C12H8Ca2O6 (P21/c), (011) surface, ending in HO over H, CH, C (out of CH), C (out of CHO) and H2O, from the bulk band edges by HSE06 hybrid DFT => electron affinity (EA) 2.97 eV
Y2ScN3 (103) surface (Immm), Y2ScN3-terminated, with Y2ScN3 beneath, from the bulk band edges by r2SCAN meta-GGA => electron affinity (EA) 2.91 eV
stannite Cu2ZnGeS4 (001) surface, terminated by half a layer of Cu, with 2 S beneath, from the bulk band edges by r2SCAN meta-GGA => electron affinity (EA) 3.98 eV
C2H6CdO6 (100) surface (P21/c), H-terminated, with O and H beneath, from the bulk band edges by HSE06 hybrid DFT => electron affinity (EA) 0.97 eV
Ba2HgS3 (101) surface (Pnma), Hg-terminated, with 2 S beneath, from the bulk band edges by HSE06 hybrid DFT => electron affinity (EA) 3.46 eV
beta-FeP4 (C2/c), (131) surface, ending in P over P and Fe, from the bulk band edges by r2SCAN meta-GGA => electron affinity (EA) 4.37 eV
GdTa3O9 (201) surface (C2/m), Gd-terminated, with 2 O beneath, from the bulk band edges by HSE06 hybrid DFT => electron affinity (EA) 3.12 eV
Rb3Au3Sb2 (R-3m), (0001) surface, ending in half a plane of Rb over Sb, from the bulk band edges by HSE06 hybrid DFT => electron affinity (EA) 1.55 eV
Ag2VO2(AsO4) (P-1), (001)-oriented surface, terminated by half a layer of O, with Ag beneath, from the bulk band edges by r2SCAN meta-GGA => electron affinity (EA) 5.07 eV
MgZn3O4 (11-1) surface (Cm), Zn2O2-terminated, with MgZnO2 beneath, from the bulk band edges by HSE06 hybrid DFT => electron affinity (EA) 4.06 eV
Ga3BN4 (010) surface (Cm), Ga3BN4-terminated, with Ga3BN4 beneath, from the bulk band edges by r2SCAN meta-GGA => electron affinity (EA) 2.71 eV
Cs2CrH4F10 (011) surface (P21/c), terminated by HF (out of CsH2F), with HF2, CsH (out of CsH2F) and F beneath, from the bulk band edges by HSE06 hybrid DFT => electron affinity (EA) 6.18 eV